Q: What does PBEsol give for ZnSnSSe in P2/m?
A: The formation energy is -0.42 eV/atom.

Q: What does HSE06 give for trigonal Al6 La2 Pd1 in #164 (remark: doubtful: it includes the strain energy of another functional's geometry)?
A: The formation energy is -0.62 eV/atom.

Task: estimate the PET-OMAD-S (machine-learned potential) result for MgPb3SnS5 in R3m.
Answer: formation energy -0.69 eV/atom

Task: estimate the PET-OMAD-S (machine-learned potential) result for BaCaMg in P4/nmm.
Answer: formation energy -0.04 eV/atom

Task: estimate the LDA result for hexagonal Ca3 N1 Sb1 in #194.
Answer: formation energy -1.23 eV/atom

Q: What does HSE06 give for rhombohedral Ni1 O3 Zr1 in #148?
A: The formation energy is -2.64 eV/atom.

Task: estimate the r2SCAN+D3(BJ) result for monoclinic As4 Br4 S3 Se1 in #8.
Answer: formation energy -0.41 eV/atom

Q: What does AM05 give for tetragonal Ag5 Li1 O8 Sb2 in #81?
A: The formation energy is -0.64 eV/atom.

Task: estimate the SevenNet-l3i5 (machine-learned potential) result for double perovskite Sr2AlTaO6 in Fm-3m.
Answer: formation energy -3.07 eV/atom

As measured, ZrC (Fm-3m) has a formation enthalpy of -47.7 kcal/mol (298 K).
Q: What does PBEsol give for ZrC in P6/mmm?
A: The formation energy is -0.19 eV/atom.

Task: estimate the r2SCAN+SOC result for tetragonal Ga1 Hf1 Sc2 in #123.
Answer: formation energy -0.33 eV/atom

Task: estimate the r2SCAN+D3(BJ) result for monoclinic Nb2 Pt1 S4 Se2 in #12.
Answer: formation energy -0.98 eV/atom

Task: estimate the PET-MAD-S 1.6 (machine-learned potential) result for trigonal ordered Ba<sub>0.5</sub>Ca<sub>0.5</sub>LiZn in #164.
Answer: formation energy -0.12 eV/atom

Q: What does MS-B86bl give for Co7Ga in Fm-3m (remark: doubtful: it includes the strain energy of another functional's geometry)?
A: The formation energy is -0.10 eV/atom.

Q: What does r2SCAN give for tetragonal In1 Y2 Zn1 in #123?
A: The formation energy is -0.53 eV/atom.

Task: estimate the MS1 result for monoclinic Cd5 S2 Se2 Te2 Zn1 in #8 (remark: doubtful: it includes the strain energy of another functional's geometry).
Answer: formation energy -0.56 eV/atom

Experiment gives RbBrCl2 (phase not stated) a formation enthalpy of -116.2 kcal/mol, or -1.26 eV/atom (298 K).
Q: What does PBEsol+D4 give for RbBrCl2 in P63/mmc?
A: The formation energy is -1.21 eV/atom.

Task: estimate the mBEEF result for monoclinic Br2 K1 in #12.
Answer: formation energy -1.43 eV/atom

Task: estimate the PBEsol result for orthorhombic ordered Ta<sub>0.5</sub>Nb<sub>0.5</sub>W<sub>2</sub> in #35.
Answer: formation energy -0.04 eV/atom

Task: estimate the MACE-MPA-0 (machine-learned potential) result for hexagonal Sc2 Zn6 Zr1 in #191.
Answer: formation energy -0.35 eV/atom

Task: estimate the LDA result for monoclinic C1 N1 Ta1 V3 in #8 (remark: doubtful: it includes the strain energy of another functional's geometry).
Answer: formation energy -0.82 eV/atom

Task: estimate the LDA result for NbNi6Ge in P-6m2.
Answer: formation energy -0.26 eV/atom

Q: What does MACE-MPA-0 (machine-learned potential) give for tetragonal K1 O2 Rb1 Zn1 in #107?
A: The formation energy is -1.39 eV/atom.

Q: What does PET-OMat-S (machine-learned potential) give for tetragonal Al2 Ni4 Sc1 Ti1 in #123?
A: The formation energy is -0.63 eV/atom.